formula  symmetry  case  method  remark  result
MnV5N3H  Cm, #8  -  r2SCAN  -  volume 9 Å3/atom
SrMoSiO6  P-1, #2  -  r2SCAN  -  calculated bandgap energy 4.2 eV
Ag2ScCl7  P-1, #2  -  r²SCAN+rVV10  -  site magnetic moment (max.) 0.40 Bohr magnetons; magnetization 0.00 T
Li3BaHoO4  P21/m, #11  -  r2SCAN  -  calculated density 5.74 g cm⁻³; energy above the lowest-energy combination of other phases 17 meV atom⁻¹
AlTi2N3  P-3m1, #164  non-spin-polarized  r2SCAN  -  volume 9 Å3/atom
RuOs2O6  Pbcn  -  r2SCAN  -  magnetization M 0.0 μB/atom
FrDy2AlO5  Pnma, #62  -  r2SCAN  4f levels left out  calculated bandgap energy 3.9 eV
Ag2ScRuO5  P-1  -  r2SCAN  -  volume 14 Å3/atom
FePt2Cr2Te4  P3m1, #156  -  r2SCAN  -  calculated density 7.90 g cm⁻³; energy above the lowest-energy combination of other phases 152 meV atom⁻¹; E_coh 3.84 eV/atom; density of states at the Fermi energy 0.28 per eV per atom
HfCrP  Pnma, #62  double counting: fixed, bands: r2scan, kelvin: 600  r²SCAN+DMFT at 600 K with a fixed double counting  -  magnetic-ion PDOS normalized to the total DOS at the poorer DMFT gap edge (0 when the gap is absent or determined by a wide band) 0.00 %
Na2SrSi4  I-42m, #121  -  r2SCAN  -  volume 26 Å3/atom
VSCl  Cc  transition: Curie  HSE06 fit to orders  -  Curie temperature TC in the mean-field approximation (energy-mapping method, HSE06) 416 K; Curie-Weiss temperature from HSE06 energy mapping 414 K; HSE06 spin-wave bandwidth from exchange constants fitted to magnetic orderings 183 meV; spin-wave stiffness D from HSE06 energy mapping 101 meV Å²
ScBi3As4  Pc, #7  -  r²SCAN+rVV10  -  calculated density 7.67 g cm⁻³; energy above the lowest-energy combination of other phases 46 meV atom⁻¹; E_coh 3.40 eV/atom; density of states at the Fermi energy 0.11 per eV per atom
Cs2SrHgBi2  Pmc21, #26  -  r2SCAN  -  bulk elastic modulus 12 GPa
NiZr2O5  P21/c, #14  -  r²SCAN+U  -  magnetization M 0.0 μB/atom
Be2AlCN  P3m1, #156  -  r2SCAN  -  shear modulus of elasticity 126 GPa; E 317 GPa